crystal & symmetry & system & theory & remark & result & experiment \\
\hline
Sr$_{2}$SiO$_{4}$ & No. 139 & - & DFT-LDA & doubtful: it includes the strain energy of another functional's geometry & enthalpy of formation -3.3 eV/atom & Sr2SiO4 (phase not stated): formation enthalpy = -3.4121 eV/atom (298 K) \\
ZnS & No. 194 & - & HSE06 hybrid DFT & - & computed VBM–CBM gap 3.0 eV & ZnS (zincblende, F-43m): band gap = 3.54 eV (300 K, direct) \\
Na2MnF6 & P-31m & spins ferromagnetic & r2SCAN meta-GGA & - & volume 12 Å3/atom & - \\
MnFe$_{2}$PtNi$_{2}$ & No. 10 & - & r2SCAN meta-GGA & - & D(E) averaged from about 0.2 eV below to about 0.2 eV above E$_{F}$ 0.520 states/eV per atom; spin polarization P close to the Fermi level -37.49 %; maximum atom-resolved spin moment 3.588 Bohr magnetons & - \\
Ga$_{3}$AlSe$_{2}$S$_{2}$ & No. 156 & - & HSEsol & - & electron effective mass m* 0.51 m_0 & - \\
Zr$_{4}$MnCu & No. 123 & - & PET-OMat-S (machine-learned potential) & without LO-TO splitting & highest Γ-point phonon frequency 207 cm^-1 & - \\
Co$_{2}$Ir$_{2}$NiAg & No. 38 & - & SevenNet-0 (machine-learned potential) & - & Hill shear modulus 57.48 GPa; polycrystalline Young's modulus (Hill) 157.2 GPa; Voigt-Reuss-Hill Poisson ratio ν$_{VRH}$ 0.367; aggregate compressional wave velocity V$_{P}$ 4.458 km s⁻¹; polycrystalline transverse sound velocity 2.044 km s⁻¹; Debye temperature from elastic wave velocities 288.3 K & - \\
C24H28N2O4 & C2/c & at 1 GPa & SCC-DFTB+LJ (tight binding) & - & electron effective mass m* 4.11 m_0 & - \\
ilmenite-type MgSnO3 & R-3 & - & HSE06 hybrid DFT & - & computed VBM–CBM gap 4.6 eV & MgSnO3 (phase not stated): optical gap = 3.38 eV (film, direct allowed, spray-deposited from 1:1 Mg:Sn solution, annealed at 500 C, Tauc plot) \\
Ca$_{3}$BeN$_{2}$O & No. 123 & - & HSE06 hybrid DFT & - & Debye temperature from elastic wave velocities 566.6 K & - \\
Nb$_{5}$Zn & No. 123 & - & MS-PBEl & - & volume 17 Å3/atom & - \\
CaK$_{2}$Se$_{2}$ & No. 164 & under biaxial strain of -0.8% in the (10-10) plane & HSE06 hybrid DFT & - & computed lowest direct bandgap 3.062 eV; orientationally averaged effective hole mass (harmonic average) 2.293 m_0; strain-induced change in total energy 0.457 meV per atom; mean in-plane stress (negative in compression) -0.268 GPa & - \\
Al$_{4}$SnSiTe$_{2}$ & No. 82 & - & PET-OMat-S (machine-learned potential) & - & C$_{44}$ 30.24 GPa; Voigt-Reuss-Hill Poisson ratio ν$_{VRH}$ 0.275; aggregate compressional wave velocity V$_{P}$ 4.636 km s⁻¹; polycrystalline transverse sound velocity 2.583 km s⁻¹; Debye temperature from elastic wave velocities 278.9 K & - \\
Ta$_{2}$VFe$_{3}$ & No. 194 & - & r2SCAN meta-GGA & doubtful & D(E) averaged from about 0.4 eV below to about 0.4 eV above E$_{F}$ 0.810 states/eV per atom; spin polarization P close to the Fermi level 20.63 %; maximum atom-resolved spin moment 2.276 Bohr magnetons & - \\
Nb$_{3}$C & No. 63 & - & PET-OMat-S (machine-learned potential) & - & enthalpy of formation -0.1 eV/atom & - \\
Rh$_{7}$Cd & No. 225 & same cell size and shape as Rh$_{7}$In & v2-sregTM & - & D(E) averaged from about 0.2 eV below to about 0.2 eV above E$_{F}$ 1.199 states/eV per atom & - \\
Ga$_{2}$BN$_{3}$ & No. 44 & - & r2SCAN meta-GGA & - & orientationally averaged effective hole mass (harmonic average) 0.480 m_0 & - \\
Cd$_{3}$SeTe$_{2}$ & No. 119 & - & DFT-LDA & - & computed lowest direct bandgap 0.332 eV & - \\
MgNi$_{5}$Sn & No. 123 & - & r2SCAN meta-GGA & - & enthalpy of formation 0.0 eV/atom & - \\
Ni6CuCo & P4/mmm & - & DFT (PBEsol) & - & mass density 9.398 g/cm3; average nearest-neighbor distance ⟨d$_{NN}$⟩ 2.438 angstrom; a-axis length 4.918 angstrom; unit cell dimension c 3.467 angstrom; Cu-site bond length averaged over the 12 nearest neighbours 2.468 angstrom & - \\
ordered TiS$_{1.25}$Te$_{0.75}$ & No. 156 & - & HSE06+D3(BJ) & - & D(E) averaged from about 0.4 eV below to about 0.4 eV above E$_{F}$ 0.294 states/eV per atom & - \\
AuAgNi$_{6}$In$_{4}$ & No. 156 & - & r2SCAN meta-GGA & - & mass density 10.30 g/cm3; average nearest-neighbor distance ⟨d$_{NN}$⟩ 2.559 angstrom; a-axis length 4.320 angstrom; unit cell dimension c 11.13 angstrom; mean radius of the first coordination shell around the nickel site 2.807 angstrom & - \\
Ta$_{5}$Ru & No. 12 & under biaxial strain of -0.5% in the (001) plane & r2SCAN meta-GGA & - & largest Ta–ligand distance in the first coordination shell 3.329 angstrom; ε$_{zz}$ (z normal to the (001) plane) 0.478 % & - \\
La3Pd4Cd4 & Immm & - & DFT (PBEsol) & without LO-TO splitting & highest Γ-point phonon frequency 174 cm^-1 & - \\